DFT results

compound; case; functional; remark; result
CHNH₂(a) → NH₂(a) + CH(a) on the molybdenum (111) surface; -; harmonic transition-state theory on r²SCAN+rVV10//rev-vdW-DF2; the same calculation in rev-vdW-DF2 missed its lab check on barriers; "log10 of the forward rate constant in s⁻¹ (200 °C) 8.9; log10 of the forward rate constant in s⁻¹ (300 °C) 9.7; log10 of the forward rate constant in s⁻¹ (400 °C) 10.2; log10 of the backward rate constant in s⁻¹ (300 °C, per site at unit coverages) -3.8"
CH₄* → CH₃* + H* step on an Ru(0001) surface pre-dosed with 6.9 CH₃ per nm²; 1.02 nm² cell; harmonic transition-state theory on rev-vdW-DF2; this method missed its lab check on clean surfaces' barriers; "log10 of the forward rate constant in s⁻¹ (200 °C) 3.7; log10 of the forward rate constant in s⁻¹ (300 °C) 4.8; log10 of the forward rate constant in s⁻¹ (400 °C) 5.7; log10 of the backward rate constant in s⁻¹ (300 °C, per site at unit coverages) 8.6; log10 of the reaction probability per collision from the gas (300 °C, if the layer doesn't block it) -6.8"
CH₃C(CH)O* → CH₃CCH* + O* on Al/Rh-terminated RhAl(110); -; harmonic transition-state theory on rev-vdW-DF2; this method missed its lab check on barriers; "log10 of the forward rate constant in s⁻¹ (200 °C) 5.0; log10 of the forward rate constant in s⁻¹ (300 °C) 6.4; log10 of the forward rate constant in s⁻¹ (400 °C) 7.4; log10 of the backward rate constant in s⁻¹ (300 °C, per site at unit coverages) 0.7"
CCHCHCH(C)O(a) → CHCHC(a) + CCHO(a) on the iridium (211) surface; -; harmonic transition-state theory on optB88-vdW//rev-vdW-DF2; the same calculation in rev-vdW-DF2 missed its lab check on barriers; "log10 of the forward rate constant in s⁻¹ (200 °C) 7.0; log10 of the forward rate constant in s⁻¹ (300 °C) 8.2; log10 of the forward rate constant in s⁻¹ (400 °C) 9.0; log10 of the backward rate constant in s⁻¹ (300 °C, per site at unit coverages) 1.0"
reaction Rh(acac)3* → Rh(CH3C(O)CHC(CH2)O)(acac)2* + H* on Rh(111) precovered with 23.5 B per nm²; 1.57 nm² cell, acac: acetylacetonate; harmonic transition-state theory on r²SCAN+rVV10//rev-vdW-DF2; "the same calculation in rev-vdW-DF2 missed its lab check on clean surfaces' barriers; the surface itself rearranges; the layer has a lower arrangement that the search missed; the search may have missed a lower arrangement of the layer; the slab's lower magnetic state isn't used"; "log10 of the forward rate constant in s⁻¹ (200 °C) 3.6; log10 of the forward rate constant in s⁻¹ (300 °C) 5.1; log10 of the forward rate constant in s⁻¹ (400 °C) 6.2"
the reaction AlH(CH3)I* → AlH(CH3)* + I* on Al-terminated Al3Ti(110); -; harmonic transition-state theory on r²SCAN+rVV10//rev-vdW-DF2; the same calculation in rev-vdW-DF2 missed its lab check on barriers; "log10 of the forward rate constant in s⁻¹ (200 °C) 11.2; log10 of the forward rate constant in s⁻¹ (300 °C) 11.3; log10 of the forward rate constant in s⁻¹ (400 °C) 11.4; log10 of the backward rate constant in s⁻¹ (300 °C, per site at unit coverages) 11.7; log10 of the reaction probability per collision from the gas (300 °C) 0.0"
surface reaction RuCl(CO)₃(ads) + AlH₃Cl(ads) → RuHCl(CO)₃(ads) + AlH₂Cl(ads) on Al-terminated RuAl(100); -; harmonic transition-state theory on r²SCAN+rVV10//rev-vdW-DF2; "the same calculation in rev-vdW-DF2 missed its lab check on barriers; only an estimate, as no saddle converged"; "log10 of the forward rate constant in s⁻¹ (200 °C, per site at unit coverages) 1.9; log10 of the forward rate constant in s⁻¹ (300 °C, per site at unit coverages) 4.2; log10 of the forward rate constant in s⁻¹ (400 °C, per site at unit coverages) 5.9; log10 of the backward rate constant in s⁻¹ (300 °C, per site at unit coverages) 9.1"
CH₃Br* ⟶ CH₃* + Br* at the Al-terminated (110) facet of γ-phase TiAl; -; harmonic transition-state theory on r²SCAN+rVV10//rev-vdW-DF2; "the same calculation in rev-vdW-DF2 missed its lab check on barriers; the slab's lower magnetic state isn't used"; "log10 of the forward rate constant in s⁻¹ (200 °C) 4.4; log10 of the forward rate constant in s⁻¹ (300 °C) 5.9; log10 of the forward rate constant in s⁻¹ (400 °C) 6.9; log10 of the backward rate constant in s⁻¹ (300 °C, per site at unit coverages) -5.6; log10 of the reaction probability per collision from the gas (300 °C) -5.6"
SiH₃N(CH₃)₂(a) → SiH₂N(CH₃)₂(a) + H(a) on the Si-terminated (10-12) face of TaSi₂; -; harmonic transition-state theory on r²SCAN+rVV10//rev-vdW-DF2; the same calculation in rev-vdW-DF2 missed its lab check on barriers; "log10 of the forward rate constant in s⁻¹ (200 °C) 12.7; log10 of the forward rate constant in s⁻¹ (300 °C) 12.8; log10 of the forward rate constant in s⁻¹ (400 °C) 12.9; log10 of the backward rate constant in s⁻¹ (300 °C, per site at unit coverages) 7.9; log10 of the reaction probability per collision from the gas (300 °C) 0.0"
Cl dissociation step SiCl₂OC(CH₃)(CHC(CH₃)(O))(ad) → SiClOC(CH₃)(CHC(CH₃)(O))(ad) + Cl(ad) on the Si-terminated IrSi(011) slab (bulk cell with b < a < c); -; harmonic transition-state theory on r²SCAN+rVV10//rev-vdW-DF2; the same calculation in rev-vdW-DF2 missed its lab check on barriers; "log10 of the forward rate constant in s⁻¹ (200 °C) 10.9; log10 of the forward rate constant in s⁻¹ (300 °C) 11.3; log10 of the forward rate constant in s⁻¹ (400 °C) 11.5; log10 of the backward rate constant in s⁻¹ (300 °C, per site at unit coverages) 1.0"
SiBrI₃(a) → SiBrI₂(a) + I(a) on the Si-terminated (111) face of TiSi₂, Strukturbericht C54; -; harmonic transition-state theory on optB88-vdW//rev-vdW-DF2; the same calculation in rev-vdW-DF2 missed its lab check on barriers; "log10 of the forward rate constant in s⁻¹ (200 °C) 11.6; log10 of the forward rate constant in s⁻¹ (300 °C) 11.9; log10 of the forward rate constant in s⁻¹ (400 °C) 12.0; log10 of the backward rate constant in s⁻¹ (300 °C, per site at unit coverages) 1.1; log10 of the reaction probability per collision from the gas (300 °C) 0.0"
reaction Ta(N(CH3)2)2(NH2)* + H* → Ta(N(CH3)2)(NH2)* + HN(CH3)2* on N-terminated ε-TaN(10-11); -; harmonic transition-state theory on r²SCAN+rVV10//rev-vdW-DF2; "the same calculation in rev-vdW-DF2 missed its lab check on barriers; the saddle is only one stage's, and another may be higher; DFT didn't follow the whole path"; "log10 of the forward rate constant in s⁻¹ (200 °C, per site at unit coverages) -14.0; log10 of the forward rate constant in s⁻¹ (300 °C, per site at unit coverages) -9.2; log10 of the forward rate constant in s⁻¹ (400 °C, per site at unit coverages) -5.7; log10 of the backward rate constant in s⁻¹ (300 °C, per site at unit coverages) -2.8"
decomposition step of surface-bound cyclic CCHCHCHCH to cyclic CCCHCHCH plus adsorbed H on Co/Si-terminated CoSi(100); -; harmonic transition-state theory on RPBE//rev-vdW-DF2; -; "log10 of the forward rate constant in s⁻¹ (200 °C) 3.9; log10 of the forward rate constant in s⁻¹ (300 °C) 5.5; log10 of the forward rate constant in s⁻¹ (400 °C) 6.6; log10 of the backward rate constant in s⁻¹ (300 °C, per site at unit coverages) 11.0"
the reaction SiBrCl2* → SiBrCl* + Cl* on Si-terminated Mo3Si(110); -; harmonic transition-state theory on optB88-vdW//rev-vdW-DF2; the same calculation in rev-vdW-DF2 missed its lab check on barriers; "log10 of the forward rate constant in s⁻¹ (200 °C) 9.3; log10 of the forward rate constant in s⁻¹ (300 °C) 9.9; log10 of the forward rate constant in s⁻¹ (400 °C) 10.4; log10 of the backward rate constant in s⁻¹ (300 °C, per site at unit coverages) 11.1"